Computed values

r²SCAN gives a Ga atom (neighbours O at 1.87, 1.87 and 1.87 Å; H at 1.53 Å; nearest metal Zn at 3.02 Å; 1.53 Å from the defect) at an O vacancy holding one H (charge +1; as H on metal; the missing O was bonded to 1 In and 3 Zn; nearest metals Zn at 1.9 Å, Zn at 2.3 Å, In at 2.6 Å, Zn at 2.9 Å and Ga at 3.2 Å) in a-InGaZnO4 model prepared by cooling at 270 K/ps (remark: not checked against measurements; a learned potential made the glass; includes a lasting rearrangement of the glass; without the cell's charged background, about 0.2 eV higher per unit of positive charge; with the core hole its sign may differ) an initial-state Ga 1s core-level shift (CLS) from the mean Ga binding energy in the defect-free film of -0.63 eV and an initial-state Ga 1s core-level binding energy shift relative to the same atom in the defect-free structure of -1.00 eV.